## Ir(111), with a quarter layer of O in fcc hollows (2×2), N atom (bonded to N and O) of intact adsorbed N2O, coverage 0.98 per nm²
r2SCAN+rVV10 results
remark: at best metastable, as a reacted form is lower
bond length N-N: 1.13 Å
bond length N-O: 1.18 Å
height above the adsorbate-free surface's top heavy atom: 2.0 Å

## a-HfO2 (6.7 OH/nm²), N atom (bonded to N and C, and to Hf of the surface) of intact adsorbed benzotriazole, 0.84 nm⁻² coverage
r2SCAN+rVV10 results
remark: one small patch, and a learned potential made the glass
bond length N-N: 1.30 Å
bond length N-C: 1.37 Å
bond length N-Hf (to the surface): 2.59 Å
height above the adsorbate-free surface's top heavy atom: -1.5 Å

## wurtzite GaN (P63mc, No. 186), Si_Ga-N_i associate, charge state 0, Cs symmetry
RPBE at r2SCAN's lattice results
bond length N-N (at the defect): 1.445 Å
bond length Si-N (the shortest at the defect): 1.669 Å

## bare amorphous InGaZnO4, N atom (bonded to N, and to Zn of the surface) of intact adsorbed N2O, coverage 0.86 per nm²
r2SCAN+rVV10 results
remark: one small patch, and a learned potential made the glass
bond length N-N: 1.13 Å
bond length N-Zn (to the surface): 2.17 Å
height above the adsorbate-free surface's top heavy atom: 0.3 Å

## 0.25 ML O(hcp)/Ru(0001)-(2×2), N atom (bonded to N and O) of intact adsorbed N2O, 0.99 nm⁻² coverage
r2SCAN+rVV10 results
remark: at best metastable, as a reacted form is lower
bond length N-N: 1.13 Å
bond length N-O: 1.18 Å
height above the adsorbate-free surface's top heavy atom: 2.0 Å

## bare Mo(110) surface, N atom (bonded to N and O, and to 2 Mo of the surface) of intact adsorbed N2O, 0.89 nm⁻² coverage
r2SCAN+rVV10 results
remark: at best metastable, as a reacted form is lower
bond length N-N: 1.37 Å
bond length N-O: 1.46 Å
shortest bond length N-Mo (to the surface): 2.12 Å
longest bond length N-Mo (to the surface): 2.13 Å
height above the adsorbate-free surface's top heavy atom: 1.5 Å